According to DFT (r2SCAN), ScHfAu4 (P4/mmm) has a product of resistivity and electron mean free path along the c direction of 144.0 10⁻¹⁶ Ω m².

According to DFT (r2SCAN), ordered Ba0.5Ca0.5 (No. 164) has a product of resistivity and electron mean free path along the c direction of 30.49 10⁻¹⁶ Ω m².

At the DFT (PBEsol) level, LaRhNiGa2 (No. 119) (with the lattice vectors of SrRhNiGa2) shows a product of resistivity and electron mean free path along the c direction of 7.731 10⁻¹⁶ Ω m².

At the DFT (PBEsol) level, CaZrCu2 (No. 123) shows a product of resistivity and electron mean free path along the c direction of 32.43 10⁻¹⁶ Ω m², a VRH Poisson's ratio of 0.302, a longitudinal wave speed c_L in a polycrystal of 4.512 km/s, a v_t (polycrystal) of 2.403 km/s and a Θ_D (elastic) of 299.4 K.

At the DFT (r2SCAN) level, TiWZn4 (No. 123) shows a product of resistivity and electron mean free path along the c direction of 40.48 10⁻¹⁶ Ω m².

According to DFT (PBEsol), Nb5Zn (P-62m) has a product of resistivity and electron mean free path along the c direction of 9.463 10⁻¹⁶ Ω m².

According to DFT (r2SCAN), Ba2CuAgN (No. 123) has a product of resistivity and electron mean free path along the c direction of 12.98 10⁻¹⁶ Ω m².

According to DFT (r2SCAN), LaInAlGe2 (No. 156) has a product of resistivity and electron mean free path along the c direction of 117.8 10⁻¹⁶ Ω m².

According to DFT (r2SCAN), Ta2V3W (No. 166) has a product of resistivity and electron mean free path along the c direction of 19.92 10⁻¹⁶ Ω m².

At the DFT (r2SCAN) level, SrPdGe3 (I4mm) shows a product of resistivity and electron mean free path along the c direction of 21.06 10⁻¹⁶ Ω m².

At the DFT (PBEsol) level, Rh5Cu (No. 123) shows a product of resistivity and electron mean free path along the c direction of 5.981 10⁻¹⁶ Ω m².

According to DFT (PBEsol), HfCuZn4 (No. 191) (with the lattice vectors of HfPdZn4) has a product of resistivity and electron mean free path along the c direction of 7.918 10⁻¹⁶ Ω m².

According to DFT (r2SCAN), TaNiGe (No. 186) has a product of resistivity and electron mean free path along the c direction of 9.085 10⁻¹⁶ Ω m².

According to DFT (PBEsol), Ba2Zn3 (R-3m) (on the lattice of Ba2Au3) has a product of resistivity and electron mean free path along the c direction of 33.85 10⁻¹⁶ Ω m².

At the DFT (PBEsol) level, PdInAu2Sn2 (No. 160) shows a product of resistivity and electron mean free path along the c direction of 13.67 10⁻¹⁶ Ω m².

At the DFT (r2SCAN) level, BaSr2Zn (No. 99) shows a product of resistivity and electron mean free path along the c direction of 23.94 10⁻¹⁶ Ω m².

At the DFT (r2SCAN) level, RhAu2Zn3 (P4/mmm) (on the lattice of RhNi2Zn3) shows a product of resistivity and electron mean free path along the c direction of 9.930 10⁻¹⁶ Ω m².

At the DFT (r2SCAN) level, Mg5Zn (No. 155) shows a product of resistivity and electron mean free path along the c direction of 10.88 10⁻¹⁶ Ω m².

At the DFT (PBEsol) level, CaGe2Ir2 (No. 139) shows a product of resistivity and electron mean free path along the c direction of 10.87 10⁻¹⁶ Ω m².

According to DFT (PBEsol), MgTiZr2C (P4/mmm) (on the lattice of MgScZr2C) has a product of resistivity and electron mean free path along the c direction of 14.21 10⁻¹⁶ Ω m².

According to DFT (PBEsol), Pt2Al3 (P-3m1) has a product of resistivity and electron mean free path along the c direction of 27.85 10⁻¹⁶ Ω m².

At the DFT (PBEsol) level, Cu2InSb2 (No. 164) (with the lattice vectors of Zn2InSb2) shows a product of resistivity and electron mean free path along the c direction of 15.21 10⁻¹⁶ Ω m².

According to DFT (r2SCAN), SrAgPt2Sn (I-4m2) has a product of resistivity and electron mean free path along the c direction of 14.96 10⁻¹⁶ Ω m².

At the DFT (PBEsol) level, InAu2ZnAl (No. 156) shows a product of resistivity and electron mean free path along the c direction of 14.05 10⁻¹⁶ Ω m².

According to DFT (r2SCAN), RuCuAl (P-3m1) has a product of resistivity and electron mean free path along the c direction of 9.332 10⁻¹⁶ Ω m².

According to DFT (r2SCAN), MgScCuPt (P4mm) has a product of resistivity and electron mean free path along the c direction of 8.626 10⁻¹⁶ Ω m².

According to DFT (r2SCAN), SrPdCu2 (No. 166) has a product of resistivity and electron mean free path along the c direction of 26.62 10⁻¹⁶ Ω m².

According to DFT (r2SCAN), Co2Si3 (No. 164) has a product of resistivity and electron mean free path along the c direction of 21.22 10⁻¹⁶ Ω m².

According to DFT (r2SCAN), MgCaRh2Ge2 (No. 99) has a product of resistivity and electron mean free path along the c direction of 20.32 10⁻¹⁶ Ω m².

At the DFT (r2SCAN) level, BaCuGe (No. 187) (remark: doubtful: two programs disagree under PBEsol) shows a product of resistivity and electron mean free path along the c direction of 94.61 10⁻¹⁶ Ω m².

According to DFT (r2SCAN), AuCuAg (No. 156) has a product of resistivity and electron mean free path along the c direction of 9.397 10⁻¹⁶ Ω m².

According to DFT (PBEsol), Ga3NAs2 (P3m1) (at 3 GPa) has a product of resistivity and electron mean free path along the c direction of 138.8 10⁻¹⁶ Ω m².